Simulation summary

We ran PBEsol + Kubo-Greenwood on chemical (antisite) disorder in Co2 Si1 (Pnma) (long-range order 0.91, with 1 for full order and 0 for random, initialized ferromagnetically, frozen ions, averaged over crystal directions) (remark: not checked against measurements; may be somewhat high, as the method gives the perfect crystal a resistivity too; unreliable and perhaps mostly an artifact, as the method gives even the perfect crystal a sizable resistivity; the host has few or slow carriers, so it may be off severalfold; any ferromagnetism of this host is weak, and may not be real) and found that its single-spin-channel residual resistivity ρ0 (spin parallel to the initial magnetisation) is 190 uOhm cm and its spin-down residual resistivity (spin antiparallel to the initial moments) is 410 uOhm cm.